DFT results

Formula; Symmetry; Case; Method; Remark; Result
Ir3W2Zn; P4/mmm, no. 123; neutral Ir vacancy (V_Ir) (next to 4 Ir, 4 W and 4 Zn), periodic cell with 24 atoms; optPBE-vdW; -; DOS within ~0.4 eV of E_F 0.522 states/eV per atom
Co2Cu2NbTa; Cm, no. 8; -; DFT-PBEsol; -; DOS within ~0.4 eV of E_F 1.217 states/eV per atom
Ga2MnPd9; P4/mmm, no. 123; neutral Mn on the Pd site (Mn_Pd) (site 2 of 4), periodic cell with 48 atoms; r2SCAN+rVV10; not the ground state; "DOS within ~0.4 eV of E_F 0.659 states/eV per atom; spin polarisation in the vicinity of the Fermi level 1.68 %; total spin magnetic moment of the cell 23.11 μB; largest local magnetic moment (spin contribution) 4.197 μB"
Al10CuMo; P-1, no. 2; -; HISS; -; DOS within ~0.4 eV of E_F 0.392 states/eV per atom